DFT results

## sinoite (Si2ON2), Ce_Si
r²SCAN with HSE06 band edges results
remark: less sure for a partly filled d or f shell; the host's gap may be too narrow; not checked against measurements
(0/-) thermodynamic transition level above the valence band edge: 3.78 eV
(0/-) thermodynamic transition level below the conduction band edge: 2.83 eV

## CuAu-I ordered GaInAs2, Va_As–H_i center, ordered phase of the alloy, minimum-energy defect configuration at each q
DD-r²SCAN results
remark: not checked against measurements
(2+/0) thermodynamic transition level above the valence band edge: 0.27 eV
shift per unit pressure of the (+2/0) defect level measured from the valence band edge, E_T − E_V: -56 meV/GPa
pressure coefficient of the depth of the (+2/0) charge transition level below the conduction band edge: 156 meV/GPa

## diamond-cubic Ge (space group Fd-3m), Fe on Ge's site
DD-RSH-CAM results
remark: an unsure finite-size correction; spin-orbit coupling matters here, and is left out; may be too deep; less sure for a partly filled d or f shell; a charge may not be stable; this method missed its lab check
(-/2-) thermodynamic transition level above the valence band edge: 0.64 eV
(-/2-) thermodynamic transition level below the conduction band edge: 0.07 eV
lab value: Ge (Fd-3m): defect level above the valence band = 0.34 eV (for Fe, double acceptor, first ionization), defect level below the conduction band = 0.27 eV (for Fe, second acceptor level of double acceptor)

## nitrogen substituting for oxygen in amorphous gallium zinc oxide with Ga:Zn = 2:1, on a threefold-coordinated O site with Ga (1.81, 1.88 Å) and Zn (1.99 Å) neighbors in the pristine host
DFT-HSE06 results
remark: a learned potential made the glass; not checked against measurements, and a related check on crystals missed; one site in one model
(+/-) thermodynamic transition level above the valence band edge: 1.98 eV

## an adatom of Al on free-standing monolayer 1T-ZrS2
dielectric-dependent range-separated hybrid r²SCAN results
remark: such values missed their lab check
(2+/+) thermodynamic transition level above the valence band edge: 1.57 eV
(2+/+) thermodynamic transition level below the conduction band edge: 1.28 eV
CTL (+2/+1) w.r.t. vacuum: -5.93 eV

## zinc-blende InP (space group F-43m), O_P
DD-RSH-CAM results
remark: not converged with the cell's size; this method missed its lab check
(+/0) thermodynamic transition level above the valence band edge: 0.97 eV
(+/0) thermodynamic transition level below the conduction band edge: 0.49 eV
(0/-) thermodynamic transition level above the valence band edge: 1.30 eV
(0/-) thermodynamic transition level below the conduction band edge: 0.15 eV

## orthorhombic ZrPbO3, Sr_Pb, 4h lattice site, first shell of 8 O atoms, mean neighbour separation 2.73 Å
r²SCAN with HSE06 band edges results
remark: a charge may not be stable; may be too deep; the host's gap is unsure; the carriers probably lie mostly on the host's atoms; the carriers may be the host's own
(0/2-) thermodynamic transition level above the valence band edge: 3.80 eV
(0/2-) thermodynamic transition level below the conduction band edge: 0.05 eV

## cubic La2O3 (space group Ia-3), Bi on La's site, on the 8a site with 6 O neighbours at a mean 2.45 Å
DD-RSH-CAM results
remark: spin-orbit coupling matters here, and is left out; r2SCAN misplaces the host's 4f levels; the host's gap may be too wide
(2+/0) thermodynamic transition level above the valence band edge: 2.62 eV
(2+/0) thermodynamic transition level below the conduction band edge: 3.58 eV
(0/2-) thermodynamic transition level above the valence band edge: 4.71 eV
(0/2-) thermodynamic transition level below the conduction band edge: 1.49 eV

## B_S defect in a free-standing 2H-MoS2 monolayer
DFT-HSE06 results
remark: such values missed their lab check
(+/0) thermodynamic transition level above the valence band edge: -0.09 eV
(+/0) thermodynamic transition level below the conduction band edge: 2.31 eV
CTL (+1/0) w.r.t. vacuum: -6.47 eV
(0/-) thermodynamic transition level above the valence band edge: 0.87 eV
(0/-) thermodynamic transition level below the conduction band edge: 1.35 eV
CTL (0/-1) w.r.t. vacuum: -5.50 eV

## sphalerite (ZnS), Va_S–Va_S center, most stable geometry for each charge state
DD-r²SCAN results
remark: not checked against measurements
(2+/0) thermodynamic transition level above the valence band edge: 1.95 eV
shift per unit pressure of the (+2/0) defect level measured from the valence band edge, E_T − E_V: -109 meV/GPa
pressure coefficient of the depth of the (+2/0) charge transition level below the conduction band edge: 170 meV/GPa

## sellaite (MgF2), O_i
DFT-HSE06 results
remark: a lower state may be missing; the host's gap may be too narrow; this method missed its lab check
(+/0) thermodynamic transition level above the valence band edge: 1.55 eV
(+/0) thermodynamic transition level below the conduction band edge: 7.91 eV
(0/-) thermodynamic transition level above the valence band edge: 4.88 eV
(0/-) thermodynamic transition level below the conduction band edge: 4.58 eV

## Si adatom on free-standing monolayer 2H-MoSe2
r²SCAN+rVV10+SOC results
remark: such values missed their lab check
(2+/+) thermodynamic transition level above the valence band edge: 0.04 eV
(2+/+) thermodynamic transition level below the conduction band edge: 1.42 eV
CTL (+2/+1) w.r.t. vacuum: -5.44 eV

## β-Si3N4, S_N, N site surrounded by 3 Si atoms averaging 1.73 Å away, m_tot(q = 0) = 1 μB, m_tot(q = -1) = 0 μB
DD-r²SCAN results
remark: one charge is never the lowest (negative U)
(0/-) thermodynamic transition level above the valence band edge: 4.40 eV
(0/-) thermodynamic transition level below the conduction band edge: 2.55 eV

## P_Se in free-standing puckered monolayer GeSe
r²SCAN+rVV10 results
remark: depends on the cell's size; such values missed their lab check
(+/0) thermodynamic transition level above the valence band edge: -0.10 eV
(+/0) thermodynamic transition level below the conduction band edge: 1.70 eV
CTL (+1/0) w.r.t. vacuum: -5.08 eV

## a vacancy of Sn in free-standing monolayer 1T-SnS2
r²SCAN+rVV10+SOC results
remark: the same atoms are lower as another defect; such values missed their lab check
(0/-) thermodynamic transition level above the valence band edge: 1.96 eV
(0/-) thermodynamic transition level below the conduction band edge: 0.00 eV
CTL (0/-1) w.r.t. vacuum: -5.15 eV
(2+/0) thermodynamic transition level above the valence band edge: 0.25 eV
(2+/0) thermodynamic transition level below the conduction band edge: 1.71 eV
CTL (+2/0) w.r.t. vacuum: -6.86 eV

## cubic Dy2O3, P_Dy, site 8a, first coordination shell 6 × O, average site–O distance 2.28 Å
DFT-HSE06 results
remark: the host's gap may be too narrow; 4f levels left out
(2+/0) thermodynamic transition level above the valence band edge: 3.34 eV
(2+/0) thermodynamic transition level below the conduction band edge: 2.13 eV